DFT results

compound & theory & result \\
\hline
VV⁰ in 3C-SiC with cap Ge and back Sn+Sn at (+1.2, −1, +0.5)% strain & VASP (PBE) & D_ZFS 1472 MHz; isotropic hyperfine coupling of ¹³C at C1 70.0 MHz; ¹³C dipolar hyperfine coupling b at C1 19.2 MHz \\
NV⁻ + 3 Si(cap) in a diamond host with lattice strain (+1.8%, +1.8%, 0%) & VASP (PBE) & D_ZFS 2303 MHz; rhombic fine-structure parameter E 0.568 MHz; isotropic hyperfine coupling of ¹³C at C1 74.9 MHz; ¹³C dipolar hyperfine coupling b at C1 26.2 MHz \\